| formula | space group | theory | bulk resistivity at room temperature [micro-ohm cm] |
|---|---|---|---|
| La1 Pt2 Zn2 | I4/mmm | PBEsol + SOC | 25.0 |